Computed values

Crystal  Space group  Case  Functional  Net spin moment (charge +4) [μB]  Net spin moment (charge +2) [μB]  Net spin moment (charge 0) [μB]  Net spin moment (charge -2) [μB]
orthorhombic hafnium(IV) oxide (HfO₂)  Pca2₁  N_O-Hᵢ associate  HSE  0  0  0  0